DFT results

| Compound | Symmetry | Method | Result |
|---|---|---|---|
| MgGaTiO4 (magnesium gallium titanium oxide) | P4122 | r2SCAN+U | ΔE_f -2.82 eV per atom |
| Ni2TiGa intermetallic | P63/mmc | r2SCAN meta-GGA | avg. Bader charge (Ni) -0.79 e; avg. Bader charge (Ti) 1.48 e; avg. Bader charge (Ga) 0.09 e |